Calculated properties

1. ZnHg$_2$Se$_2$Br$_2$ (C2): DFT (r2SCAN) magnetic moment 0.0 μB/atom